DFT results

copper dialuminide (I4/mcm, tetragonal), Cu randomly substituted for Al, Al-site fraction 9%, overall site fraction 6.2/100
functional: GGA-PBEsol
typical Cu–Cu NN distance: 2.36 angstrom
typical distance d(Cu–Al) to the closest Al atom: 2.52 angstrom
typical Al–Al NN distance: 2.70 angstrom